First-principles data

Ti3MoCo2SiGe2 (Pm) was studied in HSE06 (remark: doubtful: it includes the strain energy of another functional's geometry), where its energy of mixing from Ti3MoCo2Si3 and Ti3MoCo2Ge3 in the Amm2 structure equals 12.16 meV/atom.